Compound; System; Theory; Lowest Γ-point phonon frequency excluding acoustic modes (imaginary reported as negative) [cm-1]
WMoS4; 2D form, +4% biaxial strain in its plane; Stillinger-Weber (force field); 137.1